When K2Nb3Cl9 [C2/m] is calculated with DFT-HSE06, the ΔH_f is -1.66 eV per atom.

When orthorhombic Li2Tl2GeTe4 [Fmm2, no. 42] is calculated with HSEsol, the ΔH_f is -0.52 eV per atom.

We ran phonons alone in r²SCAN, at 300 K on monoclinic Ta2Mo2C3 [C2/m, no. 12] and found that its mean free path of conduction electrons at 300 K with the r2SCAN meta-GGA is 3.3 nm.

We ran DFT-r2SCAN on NaCl-type yttrium monoselenide and found that its line resistivity at 8 nm linewidth and 300 K (square cross-section, r2SCAN with any spin-orbit coupling correction) is 46.0 micro-ohm cm, its Drude relaxation time at 300 K (r2SCAN, with any spin-orbit correction) is 3.2 fs, its r2SCAN Ziman electron-phonon resistivity at 77 K, SOC-corrected where applicable is 7.88 micro-ohm cm, its plasma frequency ω_p (r²SCAN, with any spin-orbit correction) is 6.47 eV, its temperature coefficient of the phonon-limited resistivity at 300 K (r2SCAN, with any spin-orbit correction) is 0.343 % per K and its resistivity along the most resistive direction divided by that along the least resistive (r²SCAN, any spin-orbit correction included) is 1.00.

When orthorhombic ThCo2Ni3 [Cmmm, no. 65] is calculated with DFT-r2SCAN, the theoretical density is 10.47 g/cm^3, the decomposition energy ΔE_d (compound minus competing phases) is 18 meV atom⁻¹, the atomisation energy per atom is 5.10 eV per atom and the density of states at the Fermi energy is 0.80 per eV per atom.

We ran DFT-r2SCAN on orthorhombic Sr4GaSi3 [Pmm2, no. 25] and found that its modulus of rigidity (G) is 33 GPa and its elastic modulus (E) is 78 GPa.

We ran DFT-r2SCAN on orthorhombic ZnAlSbTe [Pmc21, no. 26] and found that its theoretical density is 4.89 g/cm^3, its decomposition energy ΔE_d (compound minus competing phases) is 9 meV atom⁻¹ and its atomisation energy per atom is 2.88 eV per atom.

When tetragonal BaAlGeF(101) [P4/nmm, no. 129] is calculated with DFT-r2SCAN, the specific surface energy is 0.64 J m⁻².

We ran DFT-r2SCAN on cubic platinum digermanide(331) [Fm-3m, no. 225] and found that its work function φ is 4.66 eV.

When Tl2SiSe3 [P-1] is calculated with r²SCAN+rVV10, the average volume per atom is 28.6 A^3/atom.

We ran r²SCAN+U on tetragonal Ba3MnO5 [I4/mcm, no. 140] and found that its theoretical density is 5.83 g/cm^3 and its decomposition energy ΔE_d (compound minus competing phases) is 52 meV atom⁻¹.

When monoclinic ordered TiGe0.25Si0.75 [P21/m, no. 11] is calculated with DFT-r2SCAN, the modulus of rigidity (G) is 99 GPa and the elastic modulus (E) is 243 GPa.